ordered PtS0.5Se1.5 (No. 10), 2D sheet, 1-layer by rev-vdW-DF2 => electron affinity 4.63 eV
thortveitite-type cadmium pyrovanadate (110), 16.3 Å thick film by DFT (PBEsol) => electron affinity 4.67 eV
Mo3S4SeTe (No. 8), 2D sheet, 2-layer by optB86b-vdW (remark: doubtful) => electron affinity 3.97 eV
ordered Ge0.75Si0.25 (10-10) (No. 186), d_slab = 7.0 Å, hydrogen termination by DFT (PBE) => electron affinity 3.57 eV
CdSe2O5 (001) (No. 15), 5.2 Å thick film by PBEsol+D3 => electron affinity 3.34 eV
ZrSSe (No. 12), 2D sheet, 1-layer by r2SCAN+D3(BJ) => electron affinity 5.28 eV
ordered AlSe0.5S0.5 (No. 186), 2D sheet, 3-layer by PBE+D3(BJ) (remark: doubtful) => electron affinity 4.11 eV
InGa2PSb2 (P3m1), (11-20) surface, 4.3 Å film by DFT (PBE) => electron affinity 3.79 eV